{"compound": "GeSe2 glass", "system": "reaction Ge-Se + H2S → Ge-SH + H-Se of one molecule with one Ge-Se bond, minimum encountered when sampling such bonds", "method": "PBE0-D3(BJ) on r2SCAN+rVV10 geometries", "remark": "barely checked against measurements; a learned potential made the glass; probably about 0.2 eV too low, to judge by coupled cluster on molecules; the attacked bond doesn't fully break", "ΔE‡ (relative to the separated gas molecule and glass) [eV]": 0.34}
{"compound": "a-SiC:H with 42 at.% H (modeled as Si40C44H60)", "system": "reaction Si-H + HBr → Si-Br + H2 of one molecule with one Si-H bond, at one 1.49 Å Si–H bond selected for a low product energy, attacked Si coordinated by 1 H and 3 C, leaving H by 1 Si", "method": "PBE0-D3(BJ) on r2SCAN+rVV10 geometries", "remark": "barely checked against measurements; the glass is a bond-switching model; probably about 0.2 eV too low, to judge by coupled cluster on molecules", "ΔE‡ (relative to the separated gas molecule and glass) [eV]": 0.59, "activation energy Ea from the lowest-energy pre-reaction state at the bond [eV]": 0.47}
{"compound": "amorphous Ta2O5", "system": "reaction Ta-O + HCl → Ta-Cl + H-O of one molecule with one Ta-O bond, lowest found in a search over such bonds", "method": "r2SCAN on r2SCAN+rVV10 geometries", "remark": "barely checked against measurements; a learned potential made the glass; probably about 0.2 eV too low, to judge by coupled cluster on molecules; the search is unsure in glasses with a metal; the molecule may have easier ways to react; the attacked bond doesn't fully break; a higher saddle may lie on the way", "ΔE‡ (relative to the separated gas molecule and glass) [eV]": 0.66}
{"compound": "densified amorphous SiO2", "system": "reaction Si-O + HCl → Si-Cl + H-O of one molecule with one Si-O bond, mean over 3 typical bonds", "method": "r2SCAN+rVV10", "remark": "barely checked against measurements; the glass is a bond-switching model; probably about 0.2 eV too low, to judge by coupled cluster on molecules; at some sites the attacked bond doesn't fully break", "ΔE‡ (relative to the separated gas molecule and glass) [eV]": 2.33, "activation energy Ea from the lowest-energy pre-reaction state at the bond [eV]": 1.21}